{"compound": "Tl3TbY2Te6", "space_group": "C2/m", "method": "HSE", "remark": "4f levels left out", "computed band-gap energy [eV]": 0.98}